Simulation summary

Task: estimate the DFT-PBEsol result for Ge-for-Al substitution at the Σ5 (310)[001] symmetric tilt grain boundary in RhAl of CsCl type (1 solute atom per 0.84 nm²) (remark: not checked against measurements).
Answer: segregation energy from a substitutional site in bulk RhAl (negative if bound) (most stable site) -0.68 eV

Q: What does DFT-r2SCAN give for Cu substituting for Al at the coincidence interface of RhAl(110) with O-terminated α-quartz SiO2(0001) (one solute atom per 1.25 nm², matched at 10:6 surface cells, rotated by 0°, SiO2 strained by 0.9% and -1.1%) (remark: not checked against measurements; an idealized interface, with no sites tried inside the SiO2; the partner has distorted)?
A: The segregation energy from a substitutional site in bulk RhAl (negative if bound) (most stable site) is 0.76 eV.